Simulation summary

| Compound | Symmetry | System | Functional | Remark | Result |
|---|---|---|---|---|---|
| beta′-Mg9Si5 | - | Sb_Si center (site 1 of 3), 1 out of 10 | DFT-PBEsol | - | mean density of states in a window of roughly ±0.4 eV centred on EF 0.205 states/eV per atom |
| CuInS2 | No. 160 | Cl_S center (next to 1 Cu and 3 In), 1 out of 14 | PBEsol+D3(BJ) | doubtful: it includes the strain energy of another functional's geometry | substitutional energy 1.2 eV |